Computed values

| Crystal | Symmetry | Case | Theory | Remark | ΔE<sub>sub</sub> [eV] |
|---|---|---|---|---|---|
| zirconium molybdenum telluride ZrMo<sub>3</sub>Te<sub>8</sub> | Pm | Br-for-Te substitution (site 3 of 8), 1 of 16 replaced | PET-OMat-S (machine-learned potential) | doubtful: it includes the strain energy of another functional's geometry | -0.6 |
| Zr2Ge2PCl | P4mm | N substituting for P, 1 in 4 | AM05 | doubtful: it includes the strain energy of another functional's geometry | 1.6 |
| Ti2HfCN2 | P-3m1 | W substituting for Ti, 1 in 8 | LDA | - | 2.4 |
| A15 InNb<sub>3</sub> | - | Sn-for-In substitution, 1 of 8 replaced | PBE | doubtful: it includes the strain energy of another functional's geometry | -0.7 |
| rutile VO2 | P42/mnm | Fe substituting for V, under +1.6% of biaxial strain in the (001) plane, 1 in 8 | PBEsol | doubtful | 3.0 |
| 2H-MoS<sub>2</sub> | - | Ta-for-Mo substitution, 1 of 8 replaced | PET-OMat-S+D3(BJ) (machine-learned potential) | - | -0.5 |
| mercury sulfide HgS | P3<sub>2</sub>21 | Bi-for-S substitution, 1 of 12 replaced | MACE-MPA-0 (machine-learned potential) | - | 0.8 |
| tantalum tin selenide TaSn<sub>3</sub>Se<sub>8</sub> | - | Sb-for-Sn substitution (site 1 of 2) in a sheet, 1 of 6 replaced | r²SCAN | - | 0.1 |
| SnSSe | P3m1 | Te-for-Se substitution (site 2 of 3), 1 of 12 replaced | PBEsol+D3(BJ) | doubtful: it includes the strain energy of another functional's geometry | 0.7 |
| NbTaSe<sub>2</sub>Te<sub>2</sub> | P-6m2 | As-for-Se substitution, 1 of 8 replaced | PBE | doubtful: it includes the strain energy of another functional's geometry | 1.2 |
| Ca2HfZrS6 | R3 | As substituting for S (site 2 of 2), 1 in 18 | PBE | - | 2.6 |
| indium gallium aluminum nitride In<sub>5</sub>GaAlN<sub>7</sub> | Cm | As-for-N substitution (site 2 of 7), 1 of 21 replaced | PBE+D3(BJ) | doubtful: it includes the strain energy of another functional's geometry | 1.6 |
| rutile IrO<sub>2</sub> | - | Al-for-Ir substitution, 1 of 8 replaced | PET-OMat-S (machine-learned potential) | - | -5.5 |
| tantalum niobium nitride Ta<sub>4</sub>NbN<sub>5</sub> | P-6m2 | Zr-for-Nb substitution, 1 of 4 replaced | SevenNet-0 (machine-learned potential) | - | -0.8 |
| Y3Pd4 | R-3 | Au substituting for Pd (site 2 of 3), 1 in 16 | rev-vdW-DF2 | doubtful: it includes the strain energy of another functional's geometry | 0.1 |
| Ge<sub>3</sub>Si<sub>3</sub>N<sub>8</sub> | C2 | B-for-Si substitution (site 2 of 2), 1 of 6 replaced | PET-OMat-S (machine-learned potential) | - | 2.5 |